Simulation summary

| Formula | Symmetry | Case | expt. | Theory | Remark | Calculated band gap [eV] |
|---|---|---|---|---|---|---|
| FeIr2Ni8 | C2/m | (100) face, 12.3 Å thick film | - | r2SCAN | - | 0.00 |
| HfSeHBr | R3m | 2D sheet, 3 monolayers | - | HSE06+D3(BJ) | - | 0.36 |
| BaIr8P4 | I4/m | (110) face, 14.6 Å thick film | - | HSEsol | - | 0.00 |
| V2S | P4/nmm | 2D sheet, 3 monolayers | - | HSE06+D3(BJ) | - | 0.00 |
| ZrTi2Te6 | P-31m | - | - | HSE06 | - | 0.00 |
| Co2PtNi2Al5 | P4/mmm | (110) face, 6.0 Å thick film | - | HSE06 | - | 0.00 |
| Sr2ZnNAs | P2_1/m | (100) face, 19.5 Å thick film | - | HSE12s | - | 1.09 |
| NbW2Se6 | Cm | - | - | HSE06+D3(BJ) | - | 0.00 |
| AsNO | Cc | - | - | r2SCAN | - | 3.09 |
| ordered Mg0.2Zn0.8O | Immm | (010) face, 6.4 Å thick film | Mg0.2Zn0.8O (alloy, wurtzite, P63mc): optical gap 3.75 eV (film, 300 K, nominal composition, Mg fraction 0.1725 by EDX, Tauc plot of absorption) | PBEsol | - | 1.17 |
| CuZn2P2O8 | P-1 | - | - | HSE06 | - | 3.88 |
| Pt2AuSn4 | - | (0001) slab, ~9 Å thick, indexed on the ordered crystal's axes, outermost Sn replaced by Ge | - | HSE06 | - | 0.00 |
| BeZnS2 | Cm | (11-20) face, 3.6 Å thick film | - | WC | - | 3.96 |
| V8Au | I4/mmm | (110) surface, 18.8 Å film | - | HISS | - | 0.00 |
| Ta2Nb5Co6 | R-3m | - | - | HSE06 | - | 0.00 |
| Cd5OS4 | I-4m2 | (100) surface, 8.1 Å film | - | r2SCAN | doubtful: the cells may differ in a second way, such as a distortion that only some of them made, so their differences needn't come from the stated change | 1.60 |